First-principles data

amorphous 1:1:4 indium-gallium-zinc oxide, O atom (of those within 4 Å) whose 1s level changes most at an O vacancy (charge +2) by r2SCAN meta-GGA (remark: such values missed their lab check; a learned potential made the glass; some sites include a lasting rearrangement of the glass) => mean abs(C_Q) of ¹⁷O over 16 sites 3.26 MHz, smallest absolute ¹⁷O quadrupole coupling constant C_Q among 16 sites 0.97 MHz, ¹⁷O C_Q magnitude (max of 16 sites) 5.76 MHz, SD (1σ) of abs(C_Q) for ¹⁷O over 16 sites 1.67 MHz, size of the quadrupole coupling C_Q of ¹⁷O (mean over the 4 sites where it's bonded to 1 In, 1 Ga and 1 Zn) 5.05 MHz, size of the quadrupole coupling C_Q of ¹⁷O (mean over the 3 sites where it's bonded to 4 Zn) 1.26 MHz
Al(CH3CH(CH2)CH3)2(CH3O) adsorbed on Al-terminated Al3Ta(110) by optB88-vdW//rev-vdW-DF2 (remark: the same calculation in rev-vdW-DF2 missed its lab check; a bond is so stretched that an adsorbate may be little more than its pieces; some starts fell apart, so it may be short-lived) => ΔE_ads (negative for stable adsorption) -2.40 eV, formation energy w.r.t. Al(s) + CH4(g) + H2O(g) + H2(g) 2.85 eV